- h-BN, B_N-H_i complex, at the measured lattice, charge 0, spin 1/2, about Cs symmetry, nucleus: N with 3 B at 1.43 to 1.46 Å, 2.55 Å from the atom with the most spin, mean of 2 alike: DD-PBE0 on HSE06 geometries ¹⁴N Fermi contact hyperfine constant 3.71 MHz, ¹⁴N dipolar HFCC A_dip (A∥ = A_iso + 2A_dip) 1.37 MHz, quadrupolar coupling constant CQ for nitrogen-14 -0.49 MHz, N↑ − N↓ in the atom's Voronoi cell 0.022 electrons
- amorphous In-Ga mixed oxide with a molar In-to-Ga ratio of 2:1, In atom (bonded to 6 O at 2.09 to 2.40 Å), melt-quench model no. 6, without defects: HSE06 on r2SCAN geometries (remark: such values missed their lab check, which had only other elements; a learned potential made the glass; the sign means little, as η is near 1) ¹¹⁵In quadrupolar coupling constant C_Q 129 MHz
- an O vacancy in amorphous In2O3, 180-atom sample no. 2: DD-PBE0 + transition-state theory with r2SCAN prefactors (remark: a learned potential made the glass; not checked against measurements; corrected for the glass's own relaxation) effective activation energy of defect diffusion, charge state +2, 100 to 400 °C 1.32 eV, log10 of the diffusion pre-exponential factor D0 in cm²/s, charge state +2, 100 to 400 °C -0.7
- (101) surface of α-cristobalite SiO2 with 4.9 Q³ silanols/nm², band of the antisymmetric C-H stretch of CH2 bonded to C and Zn (one mode per cell) at the reacting site after the step O-SiMe3* + ZnEt2 → O-ZnEt* + SiMe3Et (earlier: SiMe3(NMe2) binds at O-H and loses NMe2 as HNMe2), computational cell 1.6 nm² in area: PBEsol (remark: not checked against measurements; the product may have lower forms; rough, from few k-points) infrared band strength per cell, summed over the two in-plane axes 7.9 km/mol
- amorphous Ga-Zn oxide (Ga:Zn = 5:1), O atom (neighbours Ga at 1.81 Å (which has 4 O), Ga at 1.91 Å (3 O), Zn at 1.94 Å (4 O); 3.16 Å from the defect) at an O vacancy (charge 0; the missing O was bonded to 3 Ga; nearest metals Ga at 1.6 Å, Ga at 1.6 Å, Ga at 2.9 Å, Zn at 3.7 Å and Ga at 3.7 Å): LAK with a full core hole on r2SCAN geometries (remark: such values missed their lab check; a learned potential made the glass) O K-edge XANES onset shift (same atom, with defect minus without) -0.66 eV, O K-edge absorption centroid shift relative to the same atom without the defect 0.00 eV
- the aqueous cleavage of the Si-O bond of SiF3-OZr(OH)3 (a cluster model of a silicate of Zr) by HF with H3O⁺, 3 further explicit waters, etchant at 1 mol/L, its parts already together, associative path: ωB97M-V/SMD//B3LYP-D4 (remark: this method missed its lab check; includes the metal's uptake of water; the metal may hold too few waters; forms with a further bridge, which can be much lower, were left out) electronic energy of the pre-reaction complex with respect to the separated reactants -149.2 kJ/mol, electronic energy ΔE of transition state 1 (hydrogen transfer and Si–F bond formation) referenced to the free reactants -139.4 kJ/mol, electronic energy change from the separated reactants to the first intermediate (adduct) -175.6 kJ/mol, second-step (H transfer) transition-state electronic energy relative to the reactants at infinite separation -133.4 kJ/mol, Eel(INT2, adduct) − Eel(separated reactants) -155.2 kJ/mol, Eel(TS3, Si–O forming) − Eel(separated reactants) -142.1 kJ/mol
- bixbyite-phase Y2O3(111) after hydroxylation, with 3.1 OH/nm² in bridging positions, S atom (in CH3O3S; bonded to 3 O and C) of the adsorbed product of the step OH* + MeSO3H → O3SMe* + H2O, θ = 0.52 nm⁻²: HSE06 ΔSCF on r2SCAN+rVV10 geometries (remark: its lab check passed, but had no case like this; the product may have lower forms) S 2p3/2 BE (vs. E_vac of the adsorbate-free surface, one-point calibration to experiment) 173.41 eV
- Si-N bond breaking by aqueous N(CH3)4⁺/OH⁻ etchant in the Si nitride model cluster Si(OH)2F-NHSiH3, explicit solvation by 3 extra waters, 1 molar etchant in preassociated form, associative channel: PBE0-D3(BJ)/SMD//B3LYP-D4 (remark: this method missed its lab check) ΔG‡ of TS4 (Si–N bond scission) measured from the separated reactants at 25 °C 1.4 kJ/mol, Gibbs free energy of the product complex relative to the separated reactants at 25 °C -54.4 kJ/mol